First-principles data

crystal & symmetry & case & method & remark & result \\
\hline
orthorhombic Ca$_{6}$Zn$_{5}$Ga intermetallic & #65 & neutral Ca vacancy (VCa) (next to 1 Ga and 7 Zn), 36-site supercell & hybrid DFT (HSE06) & - & DOS near E$_{F}$ (about ±0.4 eV) 0.489 states/eV per atom \\
Pt2S3Se & P21/m & sheet, 1 layer & sX-LDA & doubtful: this k-mesh is coarse for a metal & E$_{vac}$ − E$_{CBM}$ 4.77 eV \\
rhombohedral CdSnCl$_{6}$ (cadmium tin chloride) & #148 & (11$\bar{2}$0) face, 9.4 Å thick & DFT-PBEsol & - & calculated E$_{gap}$ 1.25 eV \\
B-Ta2O5 & C2/c & (001) surface, 8.0 Å film & DFT (r2SCAN) & - & ionization energy 8.67 eV \\
trigonal K$_{3}$Cl$_{2}$I(11$\bar{2}$0) surface & #164 & 6.9 Å thick & r²SCAN+D3(BJ) & - & ionization energy 5.41 eV \\
monoclinic ZrNbVGe$_{6}$ (zirconium niobium vanadium germanide) & #3 & - & PET-OMat-S (machine-learned potential) & - & V/N 16.6 Å³/atom \\
Ca2OsInO6 & P21/c & Al substituting for In, 1 in 4 & DFT (r2SCAN) & not the ground state; doubtful: two programs disagree under PBEsol & total magnetization of the cell 12 μB \\
triclinic CoIr$_{3}$Sb$_{4}$P$_{4}$ & #1 & - & sX-LDA & - & calculated E$_{gap}$ 0.30 eV \\